First-principles data

near-interface O vacancy in Al$_2$O$_3$/Al$_{0.25}$Ga$_{0.75}$N(0001), Al$_{0.25}$Ga$_{0.75}$N(0001)/a-Al$_2$O$_3$, Ga face, interface 1, 2.7 Å into a-Al$_2$O$_3$, site coordinated by 4 Al | DFT-HSE06 (remark: one site in one model; this method missed its lab check) | isotropic HFCC (27Al) of the atom with the largest spin population, charge state +1: 268.8 MHz
α-cristobalite SiO2(101) with 4.9 single silanols per nm², band of the rock of CH3 bonded to N (the 3rd highest in wavenumber of 3 such; 4 modes per cell) at the reacting site before the step O-Hf(C5H5)(NMe2)2* → O-HfH(C5H5)(NMe2)* + MeN=CH2 (earlier: HfCp(NMe2)3 binds at O-H and loses NMe2 as HNMe2), 1.6 nm² cell | rev-vdW-DF2 (remark: not checked against measurements) | infrared intensity I$_⊥$ (per cell, field perpendicular to the surface plane): 18 km/mol
diamond cubic Si (Fd-3m), As on Si's site, charge +1, no free-carrier scattering, 1e20 defects/cm³ | PBEsol (partly with r2SCAN force constants) + T-matrix and Boltzmann transport (remark: the same calculation in r2SCAN missed its lab check on dopants that give free carriers) | κ$_{lat}$(200 K): 131 W/(m·K) | κ$_{lat}$(400 K): 63.6 W/(m·K) | κ$_{lat}$(600 K): 42.4 W/(m·K)
gaseous MoCl5(OH)⁻, doublet, anion of: pentachloro(hydroxo)molybdenum | ωB97X-D3(BJ) | zero-point energy correction: 0.547 eV | harmonic wavenumber of the lowest-frequency vibration: 74 cm⁻¹ | largest harmonic wavenumber: 3777 cm⁻¹